DFT results

Task: estimate the DFT-r2SCAN result for one hydrogen atom at an oxygen vacancy site in a-InGaZnO4 (cooling rate of 3 K/ps) (charge state 0, H bonded to two Zn atoms (1.65 and 1.95 Å), closest O 2.69 Å away from H) (remark: a learned potential made the glass).
Answer: Bader charge of H -0.45 e